Calculated properties

scalar-relativistic Hartree-Fock run on neutral O atom interacting with a neutral Na atom in vacuum, lowest electronic state found, head-on collision, by centre-of-mass energy (remark: not checked against measurements) finished: turning-point distance for a collision energy of 1000 eV = 0.293 Å, turning-point distance for a collision energy of 3000 eV = 0.1642 Å
r2SCAN+rVV10 run on few-layer WS2 (N = 4, stacking order AbA BcB AbA BcB), sites lettered from the bottom, anions in capitals finished: fixed lattice constant (a = a_monolayer) = 3.173 Å, change in electrostatic potential from the bottom vacuum to the top vacuum = -53.1 mV, 2D polarization Pz (+z upward, normal to the layers) = -0.470 pC/m
r²SCAN run on F segregant at the Ti-terminated Ir(111)/TiN(111) coincidence interface, one solute atom per 1.02 nm², matched at 16:13 surface cells, rotated by 13.9°, TiN strained by 0.8% and 0.8% (remark: not checked against measurements; an idealized interface, with no sites tried inside the TiN) finished: E_seg at the most favorable segregation site, relative to a substitutional site in bulk Ir (negative if bound) = -3.01 eV
optB88-vdW//rev-vdW-DF2 run on SiHCl2/Rh(111) adsorption system (remark: the same calculation in rev-vdW-DF2 missed its lab check) finished: E_form (ref. HCl(g), SiH4(g), H2(g)) = -3.36 eV
HSE06 ΔSCF on r2SCAN+rVV10 geometries run on bixbyite In2O3 exposing an adsorbate-free (111) plane, surface In atom (bonded to 5 O, and to Cl of the adsorbate; 1.2 Å below the adsorbate-free surface's top heavy atom) beside the adsorbed product of the step MoO2Cl2 → MoO2Cl* + Cl*, coverage 0.56 per nm² (remark: its lab check passed, but had no case like this; its calibration, in a metal, may not carry over; the product may have lower forms) finished: In 3d5/2 XPS peak position on a binding-energy scale zeroed at the adsorbate-free surface's vacuum level and calibrated with one measured line = 449.74 eV
r²SCAN run on Al in the symmetric tilt Σ3(111)/[1-10] GB of fcc Ir, one solute atom per 0.77 nm² (remark: only its sign was checked against measurements) finished: solute-induced change in the work of separation per solute atom in the Rice-Wang model, solute staying where cleavage leaves it (negative = embrittling) = -0.18 eV, work of separation with solute minus that without, per area (solute not moved to another surface site after cleavage) = -0.04 J/m2
PBE0-D3(BJ) on r2SCAN+rVV10 geometries run on hydrogenated amorphous silicon carbonitride (SiCN:H) with 39% H (modelled as Si36N22C28H54), reaction Si-H + NH3 → Si-NH2 + H2 of one molecule with one Si-H bond, at one 1.49 Å bond picked for a low product, with the attacked Si bonded to 1 H, 2 N and 1 C, and the leaving H to 1 Si (remark: not checked against measurements; the glass is a bond-switching model) finished: initial-state energy (molecule next to the bond) referenced to the free gas and the bare glass = -0.30 eV
a mean-field microkinetic model on optB88-vdW//rev-vdW-DF2 (worse than guessing on published processes) run on thermal ALD of RuAl on Al-terminated RuAl(100) from Ru(C6H6)(chd), then Al(CH3)3, doses: 10 Pa for 2 s then 100 Pa for 10 s, with 5 s purges, chd: 1,3-cyclohexadiene (remark: this model missed its lab check; growth from the precursor alone may be false; the model has no sink for the precursor's carbon, so any that stays limits growth; no growth of RuAl, with solid C favoured; that may be false, as this functional puts deposition too far uphill; not yet steady) finished: net Al gain per ALD cycle at a substrate temperature of 200 °C = 0.011 atoms/nm², net Ru gain per ALD cycle at a substrate temperature of 200 °C = 0.00 atoms/nm², net Al gain per ALD cycle at a substrate temperature of 300 °C = 0.055 atoms/nm², net Ru gain per ALD cycle at a substrate temperature of 300 °C = 0.011 atoms/nm²